| compound | space group | functional | theoretical smallest direct gap [eV] |
|---|---|---|---|
| La7Ga16HfO36 | P1 | HSE06 | 2.02 |